r2SCAN meta-GGA predicts that a neutral Si vacancy (site 2 of 3) in Sn2Si5CGe6 (P1) (42-atom cell) has a mean outward shift of the defect site's first shell of neighbours of -0.340 Å and a largest shift of a host atom of 0.404 Å.
PET-MAD-S 1.6 (machine-learned potential) predicts that a neutral tantalum-on-molybdenum antisite (TaMo) (site 2 of 5) in tetragonal Mo₁₄WTa (P4/mmm) (32 atoms per supercell, pure elements as reference) has a formation energy of -0.52 eV.
BEEF-vdW gives Au substituting for Ni (site 6 of 6) in Ni6Cu7Al (Amm2) (16.7% Au) (remark: doubtful) a net spin moment of the cell of 0.000 μB.
GGA-PBEsol gives a germanium dopant on an antimony site (GeSb) (site 2 of 3) in orthorhombic PdRh₃Ba₂Sb₄ (C222) (sublattice concentration 1/12) a substitution energy of 0.31 eV.
PBEsol+D3 predicts that the (100) surface plane of tetragonal Zn₄STe₃ (I4̄2m) (5.9 Å thick) has an ionization potential of 5.55 eV.
HSE06 hybrid DFT predicts that a neutral Ge vacancy (site 3 of 11) in Ge11Si (Pm) (48-atom cell) has a calculated widest gap near the Fermi level of 0.221 eV and a calculated gap between filled and empty levels of 0.000 eV.
optB88-vdW gives trigonal MoTiSeTe₃ (P3m1) a density of states within about 0.4 eV of the Fermi level of 0.449 states/eV per atom.
r2SCAN meta-GGA predicts that Cd substituting for Sn (4-fold site) in Ba2Pd4Sn3Bi (P-4m2) (1 in 9) has a density of states within about 0.4 eV of the Fermi level of 0.488 states/eV per atom.
r2SCAN meta-GGA predicts that the (101) surface of Fe2PtPdNi2 (P4/mmm) (10.2 Å film) has a net magnetic moment of 1.42 μB per atom.
GGA-PBEsol gives a molybdenum dopant on an aluminum site (MoAl) in trigonal AlCo₂Si₂ (P3̄m1) (sublattice concentration 1/6) a substitution energy of 2.18 eV.
SevenNet-0+D3(BJ) (machine-learned potential) predicts that cubic Zn₂Mo₃N (P4₁32) has a longitudinal speed of sound in a polycrystal of 6.324 km/s, a transverse speed of sound in a polycrystal of 2.725 km/s and an elastic Debye temperature of 392.0 K.
HISS+SOC predicts that the (100) surface plane of monoclinic WGeAs (C2/m) (12.0 Å thick) has a work function of 4.94 eV.
SevenNet-l3i5 (machine-learned potential) predicts that Ti4Cr3N7 (I4mm) (remark: not the ground state) has a formation energy of -1.21 eV per atom.
HSE12s predicts that a (001) film of CaCo4Sn6 (about 9 Å thick (on the ordered crystal's own axes), with Si for the outermost Sn) has a calculated band gap of 0.00 eV.
MS0 gives C substituting for Ge in pyrite-type GeN2 (Pa-3) (1 in 16) (remark: doubtful: it includes the strain energy of another functional's geometry) a substitution energy of 5.38 eV.
GGA-PBEsol gives orthorhombic Sn₈PdNi (C222) a volume of 22.9 Å³ per atom.
vdW-DF2 predicts that an oxygen dopant on a sulfur site (OS) in tetragonal Pt₂SSe (P4̄m2) (sublattice concentration 1/8) (remark: doubtful: it includes the strain energy of another functional's geometry) has a substitution energy of 0.37 eV.
r2SCAN+D3(BJ)-ATM predicts that the (010) surface plane of monoclinic Al₂CuSe₃I (Cm) (9.7 Å thick) has an ionization potential of 5.17 eV.
HSE06 hybrid DFT predicts that the (100) surface plane of tetragonal RuCrTa₆ (I4/mmm) (8.9 Å thick) (remark: doubtful: it includes the strain energy of another functional's geometry) has a surface energy of 3.00 J/m².
r2SCAN meta-GGA gives orthorhombic ZnAg₁₄Au (Amm2) a density of states within about 0.4 eV of the Fermi level of 0.242 states/eV per atom.
GGA-PBEsol predicts that a silver dopant on a rhodium site (AgRh) in cubic InCuPdRh (F4̄3m) (sublattice concentration 1/8) (remark: doubtful) has a substitution energy of 0.62 eV.
GGA-PBEsol predicts that a neutral vanadium-on-germanium antisite (site 1 of 2) in orthorhombic RuV₁₂Ge₃ (Pmmm) (32 atoms per supercell, pure elements as reference) has a formation energy of 1.43 eV.
r2SCAN meta-GGA gives a silicon dopant on an arsenic site (SiAs) in orthorhombic Zr₂ScAs (Cmcm) (sublattice concentration 1/6) a substitution energy of 1.10 eV.
GGA-PBEsol gives trigonal CdCuGd (P31m) a density of states within about 0.4 eV of the Fermi level of 0.969 states/eV per atom, a spin polarisation near the Fermi level of -19.93 % and a largest spin moment on one atom of 7.041 μB.